Calculated properties

triclinic Na<sub>3</sub>LiRe<sub>4</sub>O<sub>16</sub> (space group P-1)
functional: r2SCAN
r2SCAN high-frequency relative permittivity: 2.42

rhombohedral SrSnN<sub>2</sub> (space group R-3m)
functional: r2SCAN
r2SCAN high-frequency relative permittivity: 7.17

rhombohedral Ba<sub>2</sub>AuO<sub>2</sub>Br (space group R-3m)
functional: r2SCAN
r2SCAN high-frequency relative permittivity: 3.64

monoclinic Ca<sub>3</sub>(CN<sub>2</sub>)Te<sub>2</sub> (space group C2/m)
functional: r2SCAN
r2SCAN high-frequency relative permittivity: 4.93